First-principles data

| formula | space group | method | result |
|---|---|---|---|
| tetragonal V₁₄MoRu | P4/mmm, tetragonal | r2SCAN meta-GGA | mean Bader basin volume (V) 12.5 Å³; mean Bader basin volume (Mo) 19.1 Å³; mean Bader basin volume (Ru) 20.2 Å³ |
| monoclinic Rb₂CdP₂O₇ | P2₁/c, monoclinic | r2SCAN meta-GGA | distance to the next valence band 0.00 eV |
| tetragonal Sc₃ZrAl₂ | P4/mmm, tetragonal | r2SCAN meta-GGA | permittivity at 633 nm (ε1) -1.0; permittivity at 633 nm (ε2) 24 |
| monoclinic CuInVO₅ | P2₁/c, monoclinic | r2SCAN meta-GGA | hole mass (along b) 4.5 m_e |